GeS2 in P42/nmc, sheet, 1 layer
functional: r²SCAN+D3(BJ)
formation energy: -0.38 eV per atom

CGeSi2 in No. 160
functional: GGA-PBEsol
remark: doubtful: it includes the strain energy of another functional's geometry
formation energy: 0.34 eV per atom

W2MoSiGe5 in C2
functional: revTPSS
remark: doubtful: it includes the strain energy of another functional's geometry
formation energy: -0.17 eV per atom

GeS2Se2Sn in No. 6, two-dimensional (2D) nanosheet, 1 layer
functional: PET-MAD-S 1.6 (machine-learned potential)
remark: doubtful: it includes the strain energy of another functional's geometry
formation energy: -0.28 eV per atom

gallium germanium telluride in No. 166, two-dimensional (2D) nanosheet, 1 layer
functional: PBE+D3(BJ)
formation energy: -0.16 eV per atom

HfN6Nb2Zr3 in No. 187
functional: rev-vdW-DF2
remark: doubtful: it includes the strain energy of another functional's geometry
formation energy: -1.74 eV per atom

Hf3S4Si4Zr in No. 107
functional: GGA-PBEsol
formation energy: -1.28 eV per atom

Ti2Cl3Br3 in R3, sheet, 1 layer
functional: optB88-vdW
remark: doubtful: it includes the strain energy of another functional's geometry
formation energy: -1.69 eV per atom